First-principles data

compound	symmetry	method	result
CaTiSn(PO4)3	R3c	r2SCAN+U	EFG Vzz (Ca) -4.67 ×10²¹ V/m²; asymmetry parameter η of the Ca EFG tensor 0.00; Ca quadrupolar coupling constant CQ (absolute value) 4.61 MHz; highest ν_NQR(Ca) 0.988 MHz; EFG Vzz (Ti) -9.42 ×10²¹ V/m²; asymmetry parameter η of the Ti EFG tensor 0.00
ThAsSe	P4/nmm	r2SCAN meta-GGA	EFG Vzz (Th) -7.60 ×10²¹ V/m²; asymmetry parameter η of the Th EFG tensor 0.00; Th quadrupolar coupling constant CQ (absolute value) 572 MHz; highest ν_NQR(Th) 172 MHz; EFG Vzz (As) -20.2 ×10²¹ V/m²; asymmetry parameter η of the As EFG tensor 0.00
Ni4Hf2ScGe2Si2	Immm, no. 71	r2SCAN meta-GGA	EFG Vzz (Ge) 8.47 ×10²¹ V/m²; asymmetry parameter η of the Ge EFG tensor 0.01; Ge quadrupolar coupling constant CQ (absolute value) 40.1 MHz; highest ν_NQR(Ge) 6.69 MHz; EFG Vzz (Si) -2.16 ×10²¹ V/m²; asymmetry parameter η of the Si EFG tensor 0.01
elpasolite CrNaK2F6	-	r2SCAN+U	EFG Vzz (K) 0.00 ×10²¹ V/m²; EFG Vzz (Na) 0.00 ×10²¹ V/m²; EFG Vzz (Cr) 0.00 ×10²¹ V/m²; EFG Vzz (F) 7.27 ×10²¹ V/m²; asymmetry parameter η of the F EFG tensor 0.00
ZrFeSbO6	P312, no. 149	r2SCAN+U	EFG Vzz (Sb) 2.71 ×10²¹ V/m²; asymmetry parameter η of the Sb EFG tensor 0.00; Sb quadrupolar coupling constant CQ (absolute value) 35.6 MHz; highest ν_NQR(Sb) 10.7 MHz; EFG Vzz (O) -7.26 ×10²¹ V/m²; asymmetry parameter η of the O EFG tensor 0.93
CuAu-ordered AlCuSe2	P-4m2, no. 115	r2SCAN+rVV10	EFG Vzz (Cu) -2.34 ×10²¹ V/m²; asymmetry parameter η of the Cu EFG tensor 0.00; Cu quadrupolar coupling constant CQ (absolute value) 12.4 MHz; highest ν_NQR(Cu) 6.22 MHz; EFG Vzz (Al) 0.33 ×10²¹ V/m²; asymmetry parameter η of the Al EFG tensor 0.00
MgCu4Al8	I4/mmm	r2SCAN meta-GGA	EFG Vzz (Mg) -0.29 ×10²¹ V/m²; asymmetry parameter η of the Mg EFG tensor 0.00; Mg quadrupolar coupling constant CQ (absolute value) 1.40 MHz; highest ν_NQR(Mg) 0.421 MHz; EFG Vzz (Cu) -2.02 ×10²¹ V/m²; asymmetry parameter η of the Cu EFG tensor 0.20
ZnNa3B5O10	P21/c, no. 14	r2SCAN meta-GGA	EFG Vzz (Zn) 4.40 ×10²¹ V/m²; asymmetry parameter η of the Zn EFG tensor 0.19; Zn quadrupolar coupling constant CQ (absolute value) 13.0 MHz; highest ν_NQR(Zn) 3.86 MHz
SnCdMgCl6	P-31c, no. 163	r2SCAN+rVV10	EFG Vzz (Sn) -0.26 ×10²¹ V/m²; asymmetry parameter η of the Sn EFG tensor 0.00; EFG Vzz (Cl) -8.78 ×10²¹ V/m²; asymmetry parameter η of the Cl EFG tensor 0.59; Cl quadrupolar coupling constant CQ (absolute value) 17.3 MHz; highest ν_NQR(Cl) 9.16 MHz
Ba2Pt4AuGe3	P-4m2	r2SCAN meta-GGA	EFG Vzz (Ba) -1.24 ×10²¹ V/m²; asymmetry parameter η of the Ba EFG tensor 0.69; Ba quadrupolar coupling constant CQ (absolute value) 7.10 MHz; highest ν_NQR(Ba) 3.82 MHz
NaRbCsSb	P-3m1, no. 164	r2SCAN+rVV10	EFG Vzz (Sb) -1.79 ×10²¹ V/m²; asymmetry parameter η of the Sb EFG tensor 0.00; Sb quadrupolar coupling constant CQ (absolute value) 23.5 MHz; highest ν_NQR(Sb) 7.06 MHz
NiMgEuH4	P213, no. 198	r2SCAN meta-GGA	EFG Vzz (Eu) 16.5 ×10²¹ V/m²; asymmetry parameter η of the Eu EFG tensor 0.00; Eu quadrupolar coupling constant CQ (absolute value) 361 MHz; highest ν_NQR(Eu) 108 MHz; EFG Vzz (Mg) 2.52 ×10²¹ V/m²; asymmetry parameter η of the Mg EFG tensor 0.00
In2C3N6	R-3c, no. 167	r2SCAN meta-GGA	EFG Vzz (N) -1.88 ×10²¹ V/m²; asymmetry parameter η of the N EFG tensor 0.76; N quadrupolar coupling constant CQ (absolute value) 0.929 MHz; highest ν_NQR(N) 0.873 MHz
GaIn2Mg6	P-62m, no. 189	r2SCAN meta-GGA	EFG Vzz (In) 14.3 ×10²¹ V/m²; asymmetry parameter η of the In EFG tensor 0.00; In quadrupolar coupling constant CQ (absolute value) 267 MHz; highest ν_NQR(In) 44.6 MHz; EFG Vzz (Ga) 6.42 ×10²¹ V/m²; asymmetry parameter η of the Ga EFG tensor 0.00
Zn5Cu6V	Cmmm, no. 65	r2SCAN meta-GGA	EFG Vzz (V) 0.90 ×10²¹ V/m²; asymmetry parameter η of the V EFG tensor 0.36; V quadrupolar coupling constant CQ (absolute value) 1.14 MHz; highest ν_NQR(V) 0.240 MHz
BaPdCuSi2	I-4m2	r2SCAN meta-GGA	EFG Vzz (Ba) -0.77 ×10²¹ V/m²; asymmetry parameter η of the Ba EFG tensor 0.00; Ba quadrupolar coupling constant CQ (absolute value) 4.37 MHz; highest ν_NQR(Ba) 2.18 MHz; EFG Vzz (Pd) 4.95 ×10²¹ V/m²; asymmetry parameter η of the Pd EFG tensor 0.00